Calculated properties

As measured, bulk CuTeSe (phase not stated) has a band gap of 0 eV (a metal, no gap). Calculations on a (110)-oriented CuTeSe surface [No. 198] (8.9 Å thin film) with PBEsol yield a computed band gap of 0.00 eV.
Calculations on a 2D slab of HgTeCl [No. 2] (thickness of 3 layers) with HSE06+D3 yield a computed band gap of 1.55 eV.
With PBEsol+U, we obtain for heterogenite (HCoO₂) [No. 166] a computed band gap of 2.05 eV.
Calculations on Cr₂MoS₂Se₄ [No. 156] with PBEsol+DMFT yield a computed band gap of 0.41 eV.